Computed values

At the DFT-r2SCAN level, Bi2Ac5O10Cl (C2/m) shows a mean Bader charge (Bi) of 1.69 e, a mean Bader charge (Ac) of 2.27 e, a mean Bader charge (O) of -1.39 e and a mean Bader charge (Cl) of -0.83 e.

In experiments on AlP (F-43m), the cohesive energy is 198 kcal/mol. In experiments on AlP (cubic, F-43m), the density is 2.4 g/cm³ (300 K). At the DFT-r2SCAN level, aluminium phosphide (P4_2/mnm) shows an energy above hull of 72 meV/atom, a cohesive energy of 4.16 eV/atom and a density of 2.24 g/cm³.

According to r2SCAN+U, lithium nickel fluorosulfate (P-1) has a distance to the next valence band of its spin of 0.01 eV.

At the DFT-r2SCAN level, V2TaN (C2/m) shows a states at the Fermi level per eV per atom of its element (Ta 5d) of 0.37, a states at the Fermi level per eV per atom of its element (V 3d) of 0.76 and a states at the Fermi level per eV per atom of its element (N 2p) of 0.076.

According to DFT-r2SCAN, NbTiB4 (Immm) has an electrons per atom (filled shells, Ti 3d) of 2.9, a band centre from the Fermi level (filled shells, Ti 3d) of -3.54 eV, an electrons per atom (filled shells, Nb 4d) of 4.1, a band centre from the Fermi level (filled shells, Nb 4d) of -4.56 eV, an electrons per atom (filled shells, B 2p) of 2.5 and a band centre from the Fermi level (filled shells, B 2p) of -5.87 eV.

According to r2SCAN + spin-orbit coupling, GaSe2 (Pm) has a valence spin splitting of 0.00 meV, a valence spin splitting coefficient α of 0.16 eV Å and a conduction spin splitting of 4 meV.

At the DFT-r2SCAN level, Sc3Au2In3 (P-62m) shows a reflectance (450 nm) of 49 %, a reflectance (550 nm) of 52 %, a reflectance (633 nm) of 54 % and a reflectance (650 nm) of 55 %.

According to r2SCAN+rVV10, PaGaBr6 (C2/m) has an energy above hull of 53 meV/atom, a cohesive energy of 3.66 eV/atom, a density of 4.63 g/cm³ and a formation energy with spin-orbit coupling of -1.326 eV/atom.

According to DFT-r2SCAN, Np2ULi2S6 (C2/m) has a volume of 23.7 Å³ per atom.

According to DFT-r2SCAN, Hf2CoGe (Amm2) has a volume of 17.3 Å³ per atom.

According to r2SCAN+U+rVV10, ScNiCsBr6 (P312) has a magnetisation of 0.073 T.

According to DFT-r2SCAN, RhNiCaSi2 (I-4m2) has a states at the Fermi level per eV per atom of its element (Ca 3d) of 0.32, a states at the Fermi level per eV per atom of its element (Ni 3d) of 0.77, a states at the Fermi level per eV per atom of its element (Rh 4d) of 0.62 and a states at the Fermi level per eV per atom of its element (Si 3p) of 0.39.

At the r2SCAN+rVV10 level, In2GeTe6 (C2/c) shows an electrons per atom (filled shells, In 5s) of 1.2, a band centre from the valence band top (filled shells, In 5s) of -5.73 eV, an electrons per atom (filled shells, In 5p) of 1.7, an electrons per atom (filled shells, Ge 4s) of 1.4, a band centre from the valence band top (filled shells, Ge 4s) of -9.12 eV and an electrons per atom (filled shells, Ge 4p) of 2.4.

At the DFT-r2SCAN level, Bi2AgF8 (C2/m) shows a field gradient Vzz (Ag) of -13.3 ×10²¹ V/m², a field gradient's asymmetry (Ag) of 0.34, a field gradient Vzz (Bi) of 33.1 ×10²¹ V/m², a field gradient's asymmetry (Bi) of 0.62, a quadrupole coupling size (Bi) of 338 MHz and a highest NQR line (Bi) of 54.4 MHz.

At the r2SCAN+U shifted to the HSE06 gap level, UIn3Cl7 (Cm) shows a calculated onset above band gap of 0.40 eV, an onset of direct absorption at 10 per μm of 3.67 eV, a direct absorption at 589 nm of 0.00 per μm and an efficiency of an ideal solar cell 0.5 μm thick by direct absorption of 10.9 %.

At the DFT-r2SCAN level, wolframite-type gallium niobate shows a field gradient Vzz (Ga) of 1.71 ×10²¹ V/m², a field gradient's asymmetry (Ga) of 0.29, a quadrupole coupling size (Ga) of 7.05 MHz, a highest NQR line (Ga) of 3.58 MHz, a field gradient Vzz (Nb) of 9.63 ×10²¹ V/m² and a field gradient's asymmetry (Nb) of 0.09.

According to r2SCAN + spin-orbit coupling, LaKCs2Cl6 (P2_1/c) has a valence spin splitting of 0.00 meV, a valence spin splitting coefficient α of 0.00 eV Å, a conduction spin splitting of 0.00 meV and a conduction spin splitting coefficient α of 0.00 eV Å.

At the DFT-r2SCAN level, Sn8NiLa4 (Pmm2) shows a plasma frequency of 3.26 eV, a rms Fermi velocity of 5.78 ×10⁵ m/s, a resistivity times mean free path of 28.7 ×10⁻¹⁶ Ω m², a lowest plasma frequency of 1.25 eV, a highest plasma frequency of 4.15 eV and a resistivity times mean free path along best axis of 17.8 ×10⁻¹⁶ Ω m².

According to r2SCAN+U, CuCo3P4O16 (Pm) has a shear modulus of 49.2 GPa, a Young's modulus of 115 GPa, a Poisson ratio of 0.17, a density of 3.76 g/cm³, a hydrostatic bulk modulus of 57.6 GPa and a universal anisotropy index of 0.72.

At the DFT-r2SCAN level, Heusler InAg2Y shows a mean Bader charge (Y) of 1.65 e, a mean Bader charge (Ag) of -0.77 e and a mean Bader charge (In) of -0.12 e.

At the DFT-r2SCAN level, ordered W0.5Mo0.5Be2 (P-3m1) shows a volume of 10.4 Å³ per atom.

According to r2SCAN+rVV10, La2CaN (P-3m1) has a field gradient Vzz (Ca) of -1.56 ×10²¹ V/m², a field gradient's asymmetry (Ca) of 0.00, a quadrupole coupling size (Ca) of 1.54 MHz, a highest NQR line (Ca) of 0.330 MHz, a field gradient Vzz (La) of -2.66 ×10²¹ V/m² and a field gradient's asymmetry (La) of 0.00.

At the DFT-r2SCAN level, Sn3Co2Fe (Pmma) shows a volume of 17.5 Å³ per atom.

According to r2SCAN+rVV10, Tl4Pu3ZrS8 (R-3m) has a states at the Fermi level of 0.47 per eV per atom.